Calculated properties

With r2SCAN meta-GGA, we obtain for Cs2NbF6 in P-3m1 a density ρ of 4.53 g/cm3, a formation energy with respect to competing phases of -15 meV/atom and a cohesive energy of the solid of 4.73 eV per atom.
Calculations on SrCu2Se2O6Cl2 in P2_1 with r²SCAN+U yield a density ρ of 4.30 g/cm3 and a formation energy with respect to competing phases of -13 meV/atom.
With r2SCAN meta-GGA, we obtain for Zr3ScN4 in Pm-3m a density ρ of 6.55 g/cm3, a formation energy with respect to competing phases of 5 meV/atom, a cohesive energy of the solid of 7.06 eV per atom and a density of states at the Fermi energy of 0.28 per eV per atom.
With r²SCAN+U, we obtain for orthorhombic TiGd2O5 a density ρ of 6.59 g/cm3 and a formation energy with respect to competing phases of -25 meV/atom.
With r2SCAN meta-GGA, we obtain for Zr2SnO6 in P-31m a density ρ of 5.94 g/cm3, a formation energy with respect to competing phases of 183 meV/atom and a cohesive energy of the solid of 6.46 eV per atom.
Calculations on Th2N2S in P-3m1 with r2SCAN meta-GGA yield a density ρ of 8.96 g/cm3, a formation energy with respect to competing phases of -290 meV/atom and a cohesive energy of the solid of 7.16 eV per atom. In the lab, Th2N2S (P-3m1) shows a density of 9.04 g/cm³ (Ce2O2S type, X-ray density, X-ray diffraction).
Calculations on Sc2Hf3N4 in C2/m with r2SCAN meta-GGA yield a density ρ of 9.82 g/cm3, a formation energy with respect to competing phases of 79 meV/atom, a cohesive energy of the solid of 6.96 eV per atom and a density of states at the Fermi energy of 0.34 per eV per atom.
With r²SCAN+rVV10, we obtain for Sn2HgMgAs4 in I-4 a density ρ of 5.71 g/cm3, a formation energy with respect to competing phases of 13 meV/atom and a cohesive energy of the solid of 2.93 eV per atom.
With r2SCAN meta-GGA, we obtain for ReV2C in P6_3/mmc a density ρ of 10.75 g/cm3, a formation energy with respect to competing phases of 141 meV/atom, a cohesive energy of the solid of 6.52 eV per atom and a density of states at the Fermi energy of 0.85 per eV per atom.
With r²SCAN+rVV10, we obtain for stannite SnMgCu2S4 a density ρ of 4.07 g/cm3, a formation energy with respect to competing phases of 29 meV/atom and a cohesive energy of the solid of 3.95 eV per atom.
Calculations on Y8C3N in R-3m with DFT (PBEsol) yield a density ρ of 4.85 g/cm3, a formation energy with respect to competing phases of 1 meV/atom and a density of states at the Fermi energy of 0.68 per eV per atom.
With r²SCAN+rVV10, we obtain for Hf2Se3 in Cc a density ρ of 8.88 g/cm3, a formation energy with respect to competing phases of 15 meV/atom, a cohesive energy of the solid of 5.76 eV per atom and a density of states at the Fermi energy of 0.42 per eV per atom.